DFT results

bare zinc-blende ZnS(110), surface Zn atom (bonded to 2 S, and to 2 Cl of the adsorbate; 0.3 Å below the adsorbate-free surface's top heavy atom) beside reacted SiCl4 (split into Cl3Si (on S and Zn) and Cl (on Zn)), θ = 0.82 nm⁻²; HSE06 ΔSCF on r²SCAN+rVV10 geometries (remark: its lab check passed, but had no case like this; its calibration, in a metal, may not carry over; other products may be lower); E_B(Zn 2p3/2) (adsorbate-free surface E_vac = 0, calibrated to one experimental line) 1027.87 eV
unfunctionalized (10-10) face of ZnO in the wurtzite structure, surface Zn atom (bonded to 3 O, and to N of the adsorbate; 0.1 Å above the adsorbate-free surface's top heavy atom; one of 2 alike) beside the adsorbed product of the step Zr(NMe2)4 → Zr(NMe2)3* + NMe2*, θ = 0.75 nm⁻²; r²SCAN ΔSCF on r²SCAN+rVV10 geometries (remark: its lab check passed, but had no case like this; its calibration, in a metal, may not carry over; the product may have lower forms); E_B(Zn 2p3/2) (adsorbate-free surface E_vac = 0, calibrated to one experimental line) 1026.07 eV
a-InGaZnO4 (6.9 OH/nm²), surface Zn atom (bonded to 4 O; 2.5 Å below the adsorbate-free surface's top heavy atom; one of 2 alike) beside the adsorbed product of the step O-InCl2* + H2O → O-InCl(OH)* + HCl (earlier: InCl3 monomer binds at O-H and loses Cl as HCl), θ = 0.86 nm⁻²; r²SCAN ΔSCF on r²SCAN+rVV10 geometries (remark: its lab check passed, but had no case like this; one small patch, and a learned potential made the glass; the surface is metastable, as it has a lower form; its calibration, in a metal, may not carry over; the product may have lower forms); E_B(Zn 2p3/2) (adsorbate-free surface E_vac = 0, calibrated to one experimental line) 1025.69 eV